baddeleyite (ZrO2), Al–vacancy complex (Al_Zr–V_O), charge 0, spin 1/2, on the O site with 3 Zr at a mean 2.09 Å, about C1 symmetry, nucleus: O with 1 Al at 1.92 Å and 2 Zr at 2.04 to 2.07 Å, 3.7 Å from the atom with the most spin / r2SCAN on HSE06 geometries / net spin on the atom (in its Voronoi cell) 0.035 electrons
o-HfO2 [Pca21, no. 29], F–F complex (F_O–F_O), charge +1, spin 1/2, on the O site with 3 Hf at a mean 2.10 Å and the O site with 3 Hf at a mean 2.10 Å, about C1 symmetry, nucleus: F with 3 Hf at 2.14 to 2.31 Å, part of the defect, 2.31 Å from the atom with the most spin / r2SCAN on HSE06 geometries (remark: this charge is never the stable one; the electron may be partly the host's own) / net spin on the atom (in its Voronoi cell) 0.068 electrons
zincblende InP, Se–vacancy complex (Se_P–V_P), charge +1, spin 1/2, about C1 symmetry, nucleus: In with 3 P at 2.55 to 2.60 Å and 1 In at 3.14 Å, with the most spin / DD-PBE0 on HSE06 geometries (remark: this charge is never the stable one) / net spin on the atom (in its Voronoi cell) 0.202 electrons
zircon (ZrSiO4), Al–H complex (Al_Si–H_i), charge -1, spin 1/2, about C1 symmetry, nucleus: Si with 4 O at 1.62 to 1.63 Å, 2.98 Å from the atom with the most spin / DD-PBE0 on HSE06 geometries (remark: this charge is never the stable one) / net spin on the atom (in its Voronoi cell) 0.000 electrons
4H-SiC, complex of substitutional P on the C site and substitutional vanadium on the Si site, 4H polytype, charge +1, spin 1/2, on the quasi-cubic site of C and the quasi-cubic site of Si, about Cs symmetry, nucleus: V with 4 C at 1.89 to 2.40 Å, 1 P at 2.31 Å and 1 Si at 2.63 Å, part of the defect and with the most spin / r2SCAN on HSE06 geometries / net spin on the atom (in its Voronoi cell) 0.922 electrons
ordered Hf0.5Zr0.5O2 [Pc, no. 7], La–W complex (La_Zr–W_Hf), polar orthorhombic phase, Hf and Zr in alternate (001) planes, charge -3, spin 1, about C1 symmetry, nucleus: W with 6 O at 2.07 to 2.29 Å and 1 Zr at 2.85 Å, part of the defect and with the most spin / DD-PBE0 on HSE06 geometries / net spin on the atom (in its Voronoi cell) 1.508 electrons
alpha-Al2O3 [R-3c, no. 167], Co interstitial (Co_i), charge +2, spin 3/2, about Ci symmetry, nucleus: Al with 6 O at 1.83 to 2.01 Å, 3.69 Å from the atom with the most spin, mean of 2 alike / DD-PBE0 on HSE06 geometries / net spin on the atom (in its Voronoi cell) 0.002 electrons
bixbyite Y2O3, substitutional Sb on the Y site (Sb_Y), charge +1, spin 1/2, on the Y site with 6 O at a mean 2.28 Å, about C3 symmetry, nucleus: Y with 6 O at 2.23 to 2.40 Å, 3.52 Å from the atom with the most spin, mean of 3 alike / PBEsol on HSE06 geometries (remark: this charge is never the stable one) / net spin on the atom (in its Voronoi cell) 0.008 electrons
zinc-blende SiGe [F-43m], Hg on Si's site, an ordered alloy, charge 0, spin 1, about C3v symmetry, nucleus: Si with 4 Ge at 2.36 to 2.41 Å, 2.36 Å from the atom with the most spin, mean of 3 alike / PBEsol on HSE06 geometries (remark: the ground state is unsure) / net spin on the atom (in its Voronoi cell) 0.013 electrons
zincblende GaP [F-43m, no. 216], substitutional Au on the Ga site (Au_Ga), charge +1, spin 3/2, about Td symmetry, nucleus: Ga with 4 P at 2.36 Å, 6.67 Å from the atom with the most spin, mean of 12 alike / PBEsol on HSE06 geometries (remark: the ground state is unsure; a mean over unlike nuclei or directions; not a gapped ground state in this method) / net spin on the atom (in its Voronoi cell) 0.000 electrons
wurtzite AlN, Ca–Y complex (Ca_Al–Y_Al), charge +1, spin 1, about Cs symmetry, nucleus: N with 4 Al at 1.86 to 1.90 Å, 2.79 Å from the atom with the most spin, mean of 2 alike / r2SCAN on HSE06 geometries / net spin on the atom (in its Voronoi cell) 0.063 electrons
zincblende GaAs, C–Ga complex (C_As–Ga_As), charge 0, spin 1/2, about Cs symmetry, nucleus: Ga with 3 Ga at 2.38 to 2.52 Å, part of the defect and with the most spin / DD-PBE0 on HSE06 geometries (remark: probably depends on the cell's size) / net spin on the atom (in its Voronoi cell) 0.213 electrons